Within HSE06, a Si-site vacancy close to the interface of a HfO₂/SiO₂ bilayer on Si(110) (0.8 Å into the Si from interface 1, the upper (110) face of Si against SiO2, at a site bonded to 1 O + 3 Si) (remark: one site in one model; one charge is only metastable; includes a wider rearrangement of the stack; the carrier is trapped on other atoms nearby; this method missed its lab check; includes rebonding) is found to have a vertical transition level relative to the Si valence band maximum, q = -2 → -1 of 0.48 eV, a relaxation energy after the vertical transition from charge -2 to -1 of 1.00 eV and a mass-weighted displacement ΔQ between charge states -1 and -2 of 22.3 amu^½ Å.